the reaction Ru(C2H4)Cp(CO)2* → RuCp(CO)2* + C2H4* on Ru(0001) was studied in RPBE//rev-vdW-DF2 (remark: this method puts whole depositions too far uphill), where its reaction energy with each species adsorbed separately equals -0.37 eV. A free-standing 1.01 nm thick (0001) film of TaN [P-6m2] (7 atomic layers, both faces Ta-terminated) was studied in r²SCAN (remark: magnetic here, unlike the bulk, perhaps spuriously), where its relaxed interlayer spacing d_1,2 (layers numbered from the top) equals 1.467 Å, its relaxed interlayer spacing d_2,3 (layers numbered from the top) equals 1.416 Å and its relaxed interlayer spacing d_3,4 (layers numbered from the top) equals 1.450 Å. Se on O's site in wurtzite ZnO [P63mc] (charge +1, spin 1/2, about C1 symmetry, nucleus: Zn with 3 O at 1.93 to 1.95 Å and 1 Se at 2.39 Å, 2.39 Å from the atom with the most spin) was studied in PBEsol on HSE06 geometries (remark: the isotropic part lacks core polarization), where its a$_{iso}$(⁶⁷Zn) equals -7.54 MHz and its b(⁶⁷Zn) (hyperfine convention A∥ = a + 2b) equals 2.67 MHz. Within CCSD(T)//ωB97X-D3(BJ), gaseous ZrCl2(OH) (name: dichloro(hydroxo)zirconium) (remark: not checked against measurements) is found to have a VIE of 7.62 eV, an adiabatic ionization energy of 7.43 eV, an E(neutral) − E(anion) with both at the neutral equilibrium geometry of 0.97 eV, an AEA of 1.09 eV and a vertical detachment energy (VDE) of the anion of 1.35 eV. Within r²SCAN on r²SCAN+rVV10 geometries, an O atom (in C4O4W; bonded to C; one of 3 alike) of reacted W(CO)6 (split into C4O4W (on Rh) and 2 × CO (on Rh)) on bare Rh(111) (coverage 1.01 per nm²) (remark: other products may be lower) is found to have a ground-state QTAIM charge of O of -1.10 e and a highest minus lowest initial-state O 1s core-level shift (CLS) among like atoms of 0.28 eV. Within HSE, a Ti substitutional on Zr (Ti$_\text{Zr}$) in monoclinic ZrO$_{2}$ [P2$_{1}$/c, #14] (charge +2, spin 1, about C1 symmetry, nucleus: Ti with 7 O at 1.89 to 2.17 Å, part of the defect, 2.11 Å from the atom with the most spin) (remark: transition-metal guests' couplings missed their lab check; a lower, rearranged state exists; the orbital term is left out, and may be large) is found to have a ⁴⁷Ti anisotropic hyperfine coupling b (A∥ = a + 2b) of -0.10 MHz. the gas-phase reaction TiF3(OH) → TiF2(OH) + F was studied in ωB97M-V//PBE0-D3(BJ), where its bond-breaking enthalpy at 298 K equals 543.2 kJ mol⁻¹, its ΔG$_{r}$ at 298 K and 1 bar equals 501 kJ mol⁻¹, its ΔG$_{r}$ at 500 K and 1 bar equals 472 kJ mol⁻¹ and its ΔG$_{r}$ at 700 K and 1 bar equals 444 kJ mol⁻¹. An O atom (in C4H11O3Si; bonded to H and Si; accepting an H bond from O) of the adsorbed product of the step O-Si(OEt)3* + H2O → O-Si(OH)(OEt)2* + EtOH (earlier: Si(OEt)4 binds at O-H and loses OEt as EtOH) on (101)-oriented α-cristobalite SiO$_{2}$ with a single-silanol surface concentration of 4.9 × 10¹⁴ cm⁻² (coverage 0.61 per nm²) was studied in HSE06 ΔSCF on r²SCAN+rVV10 geometries (remark: its lab check passed, but had no case like this; the product may have lower forms), where its O 1s XPS peak position on a binding-energy scale zeroed at the adsorbate-free surface's vacuum level and calibrated with one measured line equals 538.83 eV and its binding energy offset of the oxygen 1s photoemission peak from the substrate's own peak equals 0.88 eV. Within r²SCAN+rVV10, the reaction HfI2* + F* + SiI4(g) → HfI3* + SiFI3(g) at a top Hf atom (originally bonded to 6 F) on amorphous-state HfF$_{4}$ (1.39 nm² cell) (remark: not checked against measurements; a state may be metastable; one site of one small amorphous model) is found to have an energy change on ligand uptake of 0.06 eV. the transition state in the aqueous cleavage of the Ge-H bond of GeH(GeH3)2-H (a cluster model of germanium) by HF (2 further explicit waters, etchant at 1 mol/L, direct path with no adduct; at this point: Ge-F forms, Ge-H breaks and H transfer) was studied in B3LYP-D4/C-PCM, where its Ge–H(leaving group) distance equals 1.785 Å, its imaginary frequency magnitude equals 818 cm⁻¹, its bond-forming Ge–F distance equals 2.041 Å and its angle between the forming bond and the leaving-group bond equals 177 deg. Within TASK on r²SCAN geometries, Hf-doped SnO$_{2}$ (P42/mnm, 4.17% of Sn sites substituted, 1.1×10²¹ cm⁻³) (periodic array of neutral dopants, at the undoped r2SCAN lattice, no spin-orbit coupling) (remark: not checked against measurements) is found to have an avg. energy of the Hf d level in the CB (vs. VBM) of 5.83 eV, a conduction-band Hf d-level bottom (VBM set to zero) of 5.66 eV, an E$_{top}$ − E$_{VBM}$ for the Hf d level in the conduction band of 6.12 eV, an occupancy of the Hf d level in the conduction band of 0.0 % and a Hf character of the Hf d level in the conduction band of 34 %. polar orthorhombic (Pca21) HfO$_{2}$ with Mg on 3.12% of the cation sites and compensating vacancies on 1.56% of the O sites ((111) film at -2% biaxial strain, one quasi-random Hf31MgO63 cell, single domain, axis 1 the long one and 3 along the polarization as counted from fluorite) was studied in GGA-PBEsol (remark: not checked against measurements), where its piezoelectric modulus d$_{33}$,f of a laterally clamped film along the surface normal equals -2.62 pm/V. interstitial H in amorphous InGaZnO4 of low density (5.53 g/cm³) (Fermi level at the conduction band minimum, against ½H2) was studied in r²SCAN (remark: a learned potential made the glass; not checked against measurements), where its standard deviation of the formation energy over sites, charge state +1 equals 0.24 eV and its standard deviation of E$_{form}$ across sites for q = -1 (only the hydride included at q = -1) equals 0.30 eV. An O atom (bonded to 2 In and 1 Ga; 2.93 Å from the defect) at interstitial H (charge -1; as H on metal; nearest metals In at 1.9 Å, Ga at 2.4 Å, In at 2.6 Å, Ga at 2.9 Å and In at 3.0 Å) in amorphous ternary oxide containing indium and gallium in a mole ratio of 2 to 1 was studied in r²SCAN (remark: such values missed their lab check; a learned potential made the glass; usually not the lowest form at this charge), where its C_Q(¹⁷O) equals 6.05 MHz and its EFG asymmetry parameter η equals 0.44. Within a collision-limit estimate on ωB97M(2)//PBE0-D3(BJ) with Lindemann falloff, the gas-phase reaction cyclo[CH2CH2CH2CH2CH2CH2CH2CH2] → cyclo[CH2CH2CH2CH2CH2CH2CH2CH] + H (remark: not checked against measurements) is found to have a log10 of the upper limit to the rate constant in s⁻¹ at 300 °C in 100 Pa of N$_{2}$ of -18.5. tetragonal SnP ((110) top surface, current along [1-11], single crystal with fully diffuse surfaces) was studied in r²SCAN + a Boltzmann size-effect model (remark: not checked against measurements; its bulk resistivity comes from a calculation that missed its lab check), where its thin-film resistivity at 295 K and 5 nm thickness equals 71.5 micro-ohm cm, its thin-film resistivity at 295 K and 10 nm thickness equals 54.5 micro-ohm cm and its thin-film resistivity at 295 K and 20 nm thickness equals 43.7 micro-ohm cm.